Calculated properties

Within HSE, a (1 0 0)-oriented O8Rb surface (space group C2/m, #12) (10.5 Å slab) is found to have a WF of 5.20 eV.

Within MS0, molybdenum monoarsenide (MoAs) (space group P-6m2, #187) is found to have a calculated energy band gap of 0.00 eV.

ordered Hf4Al0.5Ga1.5S (space group P1, #1) was studied in PET-OMAD-S (machine-learned potential), where its transverse acoustic velocity v_T in polycrystalline form equals 2.367 km s⁻¹ and its θ_D^el equals 297.1 K.

The (010) surface of SrMgAu (space group Pnma) (4.5 Å film) was studied in GGA-PBEsol, where its N(E) within ~0.2 eV of E_F equals 0.607 states/eV per atom.

Within HSE, Sr_Rb in AuC2Rb (space group P4/mmm, #123) (on 1 of 8 sublattice sites) (remark: doubtful: it includes the strain energy of another functional's geometry) is found to have a substitutional energy of -0.30 eV.

Co substituting for W in Ba2WO5 (space group Pnma) (1 in 4) was studied in GGA-PBEsol, where its net spin magnetic moment per cell equals 3 μ_B and its maximum spin magnetic moment on a single atom equals 1.502 μ_B.

A neutral Li interstitial in Mn2CrGeS6 (space group R3) (30-atom cell) was studied in PBEsol+DMFT, where its max. long-lived d moment (PM state) equals 4.087 μ_B and its largest equal-time local magnetic moment of any d shell equals 4.186 μ_B.

CaRuGa2 (space group R-3m) was studied in HSE (remark: doubtful: it includes the strain energy of another functional's geometry), where its E_f equals -0.39 eV atom⁻¹.

Si_Co (next to 3 B) in Cr23C6-type B6Co23 (on 1 of 23 sublattice sites) was studied in PBEsol+DMFT, where its max. long-lived d moment (PM state) equals 1.286 μ_B and its largest equal-time local magnetic moment of any d shell equals 1.794 μ_B.

Au_Ag in Ag3K2RbSb2 (space group R-3m, #166) (on 1 of 12 sublattice sites) was studied in GGA-PBEsol, where its calculated largest E_g near the Fermi energy equals 1.027 eV and its calculated energy of the lowest unoccupied state relative to the highest occupied state equals 1.027 eV.

Neutral V_Se (site 3 of 7) in ordered In0.625Ga0.375Te0.125Se0.875 (space group Pm, #6) (cell size N_atoms = 32) was studied in HSE06+D3(BJ), where its calculated largest E_g near the Fermi energy equals 0.938 eV and its calculated energy of the lowest unoccupied state relative to the highest occupied state equals 0.938 eV.

a (10-10)-oriented Cu2MgPtSc4 surface (space group R-3m, #166) (5.4 Å slab) was studied in PET-OMat-S (machine-learned potential), where its specific surface energy equals 1.20 J/m2.

The (10-10) surface of MgSc2B6 (space group P6/mmm) (18.6 Å film) was studied in HSEsol (remark: doubtful: it includes the strain energy of another functional's geometry), where its specific surface energy equals 3.31 J/m2.

Within revTPSS, CHf2N3Zr2 (space group R-3m, #166) is found to have a N(E) within ~0.4 eV of E_F of 0.287 states/eV per atom.

Nb3MnSe6 (space group P6322) was studied in HISS, where its maximum spin magnetic moment on a single atom equals 4.387 μ_B.

Within DFT-LDA, GeSc4Te4 (space group C2/m, #12) is found to have a N(E) within ~0.4 eV of E_F of 0.188 states/eV per atom.